Computed values

Task: estimate the DFT-r2SCAN result for tetragonal Pt3RhO5 (space group #131).
Answer: total magnetic moment per atom 0.00 μ_B/atom

Q: What does DFT-r2SCAN give for the (051) surface of Li6Nb4Mn5H30 (space group Imm2)?
A: The γ_surf is 0.78 J/m².

Q: What does DFT-r2SCAN give for hexagonal GdAsO3 (space group #194)?
A: The spin-spiral energy gain over the lowest collinear state is 0.4 meV per magnetic atom.

Q: What does DFT-r2SCAN give for a (110) slab of tetragonal Hg1201 (space group #123)?
A: The ionization energy is 4.20 eV.